Simulation summary

Within DFT (r2SCAN), BaY2MgO5 (Immm) is found to have an average second-order on-site IFC of Ba atoms of 89 N/m, an average second-order on-site IFC of Y atoms of 246 N/m, an average second-order on-site IFC of Mg atoms of 237 N/m and an average second-order on-site IFC of O atoms of 156 N/m. Mn4SiO7 (P63) was studied in r2SCAN+U, where its average second-order on-site IFC of Mn atoms equals 212 N/m, its average second-order on-site IFC of Si atoms equals 710 N/m and its average second-order on-site IFC of O atoms equals 230 N/m. Within DFT (r2SCAN), CsClO3 (R3m) is found to have an average second-order on-site IFC of Cs atoms of 30 N/m, an average second-order on-site IFC of Cl atoms of 799 N/m and an average second-order on-site IFC of O atoms of 264 N/m. Mn3Al9Si (P63/mmc) was studied in DFT (r2SCAN), where its average second-order on-site IFC of Mn atoms equals 202 N/m, its average second-order on-site IFC of Al atoms equals 116 N/m and its average second-order on-site IFC of Si atoms equals 174 N/m. Sr2NiSbO6 (I4/m) was studied in r2SCAN+U, where its average second-order on-site IFC of Sr atoms equals 113 N/m, its average second-order on-site IFC of Ni atoms equals 295 N/m, its average second-order on-site IFC of Sb atoms equals 526 N/m and its average second-order on-site IFC of O atoms equals 172 N/m. Ba2Cu3O4F2 (I4/mmm) was studied in DFT (r2SCAN), where its average second-order on-site IFC of Ba atoms equals 86 N/m, its average second-order on-site IFC of Cu atoms equals 245 N/m, its average second-order on-site IFC of O atoms equals 169 N/m and its average second-order on-site IFC of F atoms equals 31 N/m. Ag3GeP7 (P21/m) was studied in DFT (r2SCAN), where its average second-order on-site IFC of Ag atoms equals 72 N/m, its average second-order on-site IFC of Ge atoms equals 121 N/m and its average second-order on-site IFC of P atoms equals 202 N/m. Within DFT (r2SCAN), CuMgP2O7 (P-1) is found to have an average second-order on-site IFC of Cu atoms of 194 N/m, an average second-order on-site IFC of Mg atoms of 158 N/m, an average second-order on-site IFC of P atoms of 1016 N/m and an average second-order on-site IFC of O atoms of 375 N/m. Li6TeO6 (R-3) was studied in DFT (r2SCAN), where its average second-order on-site IFC of Li atoms equals 74 N/m, its average second-order on-site IFC of Te atoms equals 801 N/m and its average second-order on-site IFC of O atoms equals 215 N/m. Within r2SCAN+rVV10, TiC2N6H12F6 (C2/m) is found to have an average second-order on-site IFC of Ti atoms of 504 N/m, an average second-order on-site IFC of C atoms of 994 N/m, an average second-order on-site IFC of N atoms of 892 N/m, an average second-order on-site IFC of H atoms of 270 N/m and an average second-order on-site IFC of F atoms of 122 N/m. Within r2SCAN+rVV10, CaGa2Te4 (Cccm) is found to have an average second-order on-site IFC of Ca atoms of 35 N/m, an average second-order on-site IFC of Ga atoms of 125 N/m and an average second-order on-site IFC of Te atoms of 96 N/m. Cu2HgIn2S5 (Cm) was studied in DFT (r2SCAN), where its average second-order on-site IFC of Cu atoms equals 55 N/m, its average second-order on-site IFC of Hg atoms equals 69 N/m, its average second-order on-site IFC of In atoms equals 149 N/m and its average second-order on-site IFC of S atoms equals 133 N/m.